Calculations on In substituting for Si near the interface between HfO₂ and Si(001) (3.0 Å deep in Si, interface 1, top HfO₂/Si(001) interface) with TASK (remark: one site in one model; the same calculation in HSE06 missed its lab check) yield a transition level above valence band of Si (0/-1) of 0.21 eV.
With r²SCAN, we obtain for interstitial H near the Si(001)/Al₂O₃ interface (0.0 Å into the amorphous Al2O3 from interface 2, the lower (001) face of Si against Al2O3, bonded to 1 Si at charge +1, bonded to 1 Si at charge -1) (remark: one site in one model; one charge is only metastable; its rebonding leaves an atom further out short of a bond; the same calculation in HSE06 missed its lab check) a transition level above valence band of Si (0/-1) of -0.75 eV.
Calculations on interstitial O near the Si(001)/Si₂N₂O interface (interface 2, 0.3 Å deep in Si, 2 bonded Si neighbours when charged 0, 2 when charged -2) with HSE06 (remark: one site in one model; one charge is only metastable; the defect moves or rebonds away from this site; this method missed its lab check) yield a transition level above valence band of Si (0/-2) of 1.49 eV, a transition level below conduction band of Si (0/-2) of -0.36 eV, a transition level above valence band of amorphous Si2N2O (0/-2) of 3.27 eV and a transition level below conduction band of amorphous Si2N2O (0/-2) of 1.74 eV.
With HSE06, we obtain for S on Si's site with added H near the interface of SiO2 on Si(001) (4.0 Å into the Si from interface 1) (remark: one site in one model; one charge is only metastable; this method missed its lab check) a transition level above valence band of Si (+1/0) of 1.16 eV and a transition level above valence band of Si (0/-1) of 1.21 eV.